Calculated properties

Task: estimate the HISS result for NbRhCo₄ (No. 216).
Answer: density of states within about 0.4 eV of the Fermi level 0.485 states/eV per atom, spin polarisation near the Fermi level -21.96 % and largest spin moment on one atom 2.082 μB